Computed values

PBE run on In2TeSe, freestanding sheet finished: mixing energy relative to isostructural InSe and InTe sheets = 2.117 meV per atom